DFT results

When a neutral O vacancy in Sr2TiTaO6 [Fm-3m] (30-atom cell, from the pure elements) is calculated with BEEF-vdW (remark: doubtful: it includes the strain energy of another functional's geometry), the E_form is 6.39 eV.
When Mn_{Fe}[0] in Mn2FeGa intermetallic [P4/mmm, No. 123] (relative to the pure elements, supercell of 32 atoms) is calculated with DFT (PBEsol), the E_form is 0.31 eV.
We ran SevenNet-l3i5 (machine-learned potential) on a neutral Co-on-Ir antisite (next to 8 Co and 4 Ir) in Ir3Co5 [I4/mmm] (32-atom cell, Ir-rich) and found that its E_form is -0.26 eV.
When Ag_{In}[0] in Y3IrPtAgIn3 [P3, No. 143] (relative to the pure elements, supercell of 27 atoms) is calculated with r2SCAN meta-GGA, the E_form is 0.77 eV.
When a neutral Cr vacancy (site 1 of 4) in Ta3Cr8Ga [P3m1] (36-atom cell, from the pure elements) is calculated with r2SCAN meta-GGA, the E_form is 2.92 eV.
We ran TM on Hg_{S}[0] (next to 3 Hg and 1 Zn) in HgZn2SSe2 [Pm, No. 6] (relative to the pure elements, supercell of 24 atoms) (remark: doubtful: it includes the strain energy of another functional's geometry) and found that its E_form is 1.99 eV.
When v_{Si}[0] (14-fold site) in HfTiSi4 (hafnium titanium silicide) [F222, No. 22] (relative to the pure elements, supercell of 36 atoms) is calculated with PET-OMAD-S (machine-learned potential), the E_form is 2.24 eV.
We ran DFT (PBEsol) on v_{Cu}[0] (next to 4 Al, 4 Cu and 4 Nb) in TaNbCu3Al3 intermetallic [P4mm, No. 99] (relative to the pure elements, supercell of 32 atoms) and found that its E_form is 1.58 eV.
When F_{i}[0] in Cs2As3 (cesium arsenide) [Fmmm, No. 69] (30-site supercell, μ_Cs at the Cs-rich limit) is calculated with r2SCAN meta-GGA, the E_form is -3.42 eV.
When v_{Mg}[0] (site 2 of 2) in Mg3Y2Si3N8 [Pm, No. 6] (relative to the pure elements, supercell of 32 atoms) is calculated with PET-OMat-S (machine-learned potential), the E_form is 4.68 eV.
When a neutral Pt vacancy (next to 8 Pt and 4 W) in WPt6Ni [P4/mmm] (32-atom cell, from the pure elements) is calculated with vdW-DF (remark: doubtful: it includes the strain energy of another functional's geometry), the E_form is 0.32 eV.
When v_{Lu}[0] in LuNbN2 (lutetium niobium nitride) [P6_3/mmc, No. 194] (relative to the pure elements, supercell of 32 atoms) is calculated with HSE06 hybrid DFT (remark: doubtful: it includes the strain energy of another functional's geometry), the E_form is 5.12 eV.
When a neutral Ga vacancy (site 1 of 2) in Ga2Al3BAs6 [Pm] (24-atom cell, from the pure elements) is calculated with DFT-LDA (remark: doubtful: it includes the strain energy of another functional's geometry), the E_form is 2.47 eV.
We ran rev-vdW-DF2 on C_{i}[0] in SrMgCu2 intermetallic [P6_3/mmc, No. 194] (relative to the pure elements, supercell of 32 atoms) (remark: doubtful: it includes the strain energy of another functional's geometry) and found that its E_form is 1.62 eV.
We ran DFT-LDA on a neutral Sn-on-Se antisite (site 2 of 2) in CdSn5Se6 [C2/m] (36-atom cell, from the pure elements) (remark: doubtful: it includes the strain energy of another functional's geometry) and found that its E_form is 1.42 eV.
When Cu_{i}[0] in Mg4CdZn3O8 (magnesium cadmium zinc oxide) [P3m1, No. 156] (relative to the pure elements, supercell of 48 atoms) is calculated with DFT (PBEsol), the E_form is 2.35 eV.
When a neutral O interstitial in Zr4N3 [I4/mmm] (35-atom cell, N-rich) is calculated with r2SCAN meta-GGA, the E_form is -5.34 eV.
We ran DFT (PBEsol) on v_{Rb}[0] in RbHg2F5 (rubidium mercury fluoride) [Immm, No. 71] (relative to the pure elements, supercell of 32 atoms) and found that its E_form is 5.51 eV.
When Xe_{i}[0] in Y4Ga3Al intermetallic [Pmm2, No. 25] (relative to the pure elements, supercell of 32 atoms) is calculated with r2SCAN+rVV10, the E_form is 5.73 eV.
When Ga_{Ti}[0] in TiMnCoGa intermetallic [F-43m, No. 216] (relative to the pure elements, supercell of 32 atoms) is calculated with r2SCAN meta-GGA (remark: doubtful), the E_form is 0.41 eV.
We ran DFT (PBEsol) on v_{Cs}[0] in Cs2TcCl4I2 [I4/mmm, No. 139] (relative to the pure elements, supercell of 36 atoms) and found that its E_form is 3.69 eV.
We ran r2SCAN meta-GGA on He_{i}[0] in Cs2NaFeBr6 (cesium sodium iron bromide) [I4/mmm, No. 139] (relative to the pure elements, supercell of 30 atoms) (remark: not the ground state; doubtful) and found that its E_form is 0.39 eV.
We ran MACE-MPA-0 (machine-learned potential) on Rh_{Sc}[0] in ScRh3C (scandium rhodium carbide) [Pm-3m, No. 221] (relative to the pure elements, supercell of 35 atoms) and found that its E_form is 4.20 eV.
We ran DFT (PBEsol) on v_{Fe}[0] in FePO4 [P-1, No. 2] (relative to the pure elements, supercell of 36 atoms) (remark: doubtful: the cell isn't fully relaxed) and found that its E_form is 6.53 eV.
We ran DFT (PBEsol) on v_{O}[0] in BaIrGaO6 (barium iridium gallium oxide) [P312, No. 149] (relative to the pure elements, supercell of 27 atoms) and found that its E_form is 1.31 eV.
We ran r2SCAN+D3(BJ)-ATM on a neutral As vacancy in GaAl2As2Sb [Imm2] (30-atom cell, from the pure elements) and found that its E_form is 4.29 eV.
We ran SevenNet-0 (machine-learned potential) on Au_{i}[0] in Ba2SrAu intermetallic [P4/mmm, No. 123] (relative to the pure elements, supercell of 32 atoms) and found that its E_form is -1.55 eV.
We ran r2SCAN+rVV10 on v_{S}[0] in Mn2SCl2 [C2/m, No. 12] (relative to the pure elements, supercell of 30 atoms) and found that its E_form is 4.35 eV.
When v_{Ga}[0] (site 1 of 3) in Cu4Ga3AlO8 (copper gallium aluminum oxide) [P2/m, No. 10] (relative to the pure elements, supercell of 32 atoms) is calculated with HSE06 hybrid DFT (remark: doubtful: it includes the strain energy of another functional's geometry), the E_form is 8.34 eV.
We ran SCAN+rVV10 on Pt_{Mg}[0] (site 2 of 3) in Mg5Pt6Al intermetallic [Immm, No. 71] (relative to the pure elements, supercell of 24 atoms) (remark: doubtful: it includes the strain energy of another functional's geometry) and found that its E_form is 1.96 eV.
We ran TM on v_{Nb}[0] in Ba2BiNbO6 (barium bismuth niobium oxide) [I4/m, No. 87] (relative to the pure elements, supercell of 40 atoms) (remark: doubtful: it includes the strain energy of another functional's geometry) and found that its E_form is 10.42 eV.
We ran HSE06 hybrid DFT on v_{Ga}[0] (site 3 of 5) in Ga7AlSb8 (gallium aluminum antimonide) [Pmm2, No. 25] (relative to the pure elements, supercell of 32 atoms) (remark: doubtful: it includes the strain energy of another functional's geometry) and found that its E_form is 2.86 eV.